DFT results

Task: estimate the r2SCAN on HSE06 geometries result for an In–Sc defect pair ($\mathrm{In_{Hf}}$–$\mathrm{Sc_{Hf}}$) in monoclinic HfO$_2$ in P2$_1$/c (charge -1, spin 1/2, about C1 symmetry, nucleus: O with 1 Hf at 2.10 Å, 1 Sc at 2.10 Å, 1 In at 2.40 Å and 1 O at 2.40 Å, with the most spin) (remark: a lower, rearranged state exists).
Answer: ¹⁷O NQCC -11.9 MHz and spin density integrated over the atom's Voronoi cell 0.643 electrons

Task: estimate the r2SCAN on HSE06 geometries result for Al on Zr's site next to a vacancy of O in monoclinic ZrO2 in P21/c (charge 0, spin 1/2, on the O site with 3 Zr at a mean 2.09 Å, about C1 symmetry, nucleus: O with 1 Al at 1.85 Å and 2 Zr at 2.05 to 2.17 Å, 4.1 Å from the atom with the most spin).
Answer: ¹⁷O NQCC -1.20 MHz and spin density integrated over the atom's Voronoi cell 0.021 electrons

Task: estimate the r2SCAN on HSE06 geometries result for substitutional S on the O site ($\mathrm{S_{O}}$) in ordered Hf$_{0.5}$Zr$_{0.5}$O$_2$ in Pc (polar orthorhombic phase, Hf and Zr in alternate (001) planes, charge -1, spin 1/2, on the O site with 1 Hf and 2 Zr at a mean 2.11 Å, about C1 symmetry, nucleus: O with 2 Zr at 2.01 to 2.28 Å and 1 Hf at 2.07 Å, 2.28 Å from the atom with the most spin).
Answer: ¹⁷O NQCC 2.09 MHz and spin density integrated over the atom's Voronoi cell 0.044 electrons

Q: What does r2SCAN on HSE06 geometries give for Na on Zn's site next to S on O's site in wurtzite ZnO in P63mc (charge 0, spin 1/2, about C3v symmetry, nucleus: O with 3 Zn at 1.91 to 1.94 Å and 1 Na at 2.13 Å, 3.44 Å from the atom with the most spin, mean of 3 alike) (remark: this charge is never the stable one)?
A: The ¹⁷O NQCC is 3.86 MHz and the spin density integrated over the atom's Voronoi cell is 0.050 electrons.

Task: estimate the r2SCAN on HSE06 geometries result for a F–F defect pair ($\mathrm{F_{O}}$–$\mathrm{F_{O}}$) in rock salt MgO (charge +1, spin 1/2, about D2h symmetry, nucleus: O with 6 Mg at 2.09 to 2.14 Å, 2.09 Å from the atom with the most spin, mean of 4 alike) (remark: this charge is never the stable one; the sign means little, as η is near 1).
Answer: ¹⁷O NQCC -0.32 MHz

Task: estimate the r2SCAN on HSE06 geometries result for substitutional Rh on the Ga site ($\mathrm{Rh_{Ga}}$) in indium gallium zinc oxide (InGaZnO$_4$) in P2/m (Ga and Zn ordered in rows, charge 0, spin 1, about Cs symmetry, nucleus: O with 1 Ga at 1.87 Å, 2 Zn at 1.97 to 2.25 Å and 1 Rh at 2.05 Å, 2.05 Å from the atom with the most spin, mean of 2 alike).
Answer: ¹⁷O NQCC 5.31 MHz and spin density integrated over the atom's Voronoi cell 0.151 electrons

Q: What does r2SCAN on HSE06 geometries give for C on Al's site next to Si on Al's site in α-Al2O3 in R-3c (charge -1, spin 1/2, about C1 symmetry, nucleus: O with 1 C at 1.41 Å and 2 Al at 1.83 to 2.10 Å, 1.41 Å from the atom with the most spin)?
A: The ¹⁷O NQCC is -8.13 MHz and the spin density integrated over the atom's Voronoi cell is 0.074 electrons.

Task: estimate the r2SCAN on HSE06 geometries result for substitutional Cu on the Hf site ($\mathrm{Cu_{Hf}}$) in hafnon (HfSiO$_4$) (charge 0, spin 3/2, about Cs symmetry, nucleus: O with 1 Si at 1.67 Å and 1 Hf at 2.15 Å, 2.88 Å from the atom with the most spin) (remark: a lower, rearranged state exists; the ground state is unsure).
Answer: ¹⁷O NQCC -10.2 MHz and spin density integrated over the atom's Voronoi cell 0.623 electrons